First-principles data

potassium antimonide(0001) surface (P6$_3$/mmc, no. 194), thickness t = 16.0 Å by LDA => ionization energy 2.55 eV [experiment: K3Sb (phase not stated): ionisation energy 2.6 eV (film, effective photoemission threshold of photocathode)]
LiGaO2 (P41212), (001) surface, 9.6 Å film by LDA => ionization energy 6.66 eV
brookite TiO2 (Pbca), (010) surface, 9.2 Å film by PBE+U => ionization energy 7.80 eV [experiment: TiO2 (phase not stated): ionisation energy 7.3 eV]
MgHgZnS$_3$(11-20) surface (P3m1, no. 156), thickness t = 4.0 Å by HSE06@PBE => ionization energy 7.08 eV
ZnGa2S4, (101) film, about 9 Å thick (on the ordered crystal's own axes), with Te for the outermost S by PBEsol => ionization energy 5.44 eV
MgZnO2 (Pmc21), (010) surface, 22.4 Å film by r2SCAN => ionization energy 5.17 eV
bismuth selenoiodide(010) surface (Pnma, no. 62), thickness t = 8.4 Å by PBE+D3(BJ) => ionization energy 5.74 eV [experiment: BiSeI (Pnma): ionisation energy 6.3 eV (approximate; BiOI contamination observed on sample surface)]
theta-alumina(110) surface (C2/m, no. 12), thickness t = 8.6 Å by PBE => ionization energy 6.45 eV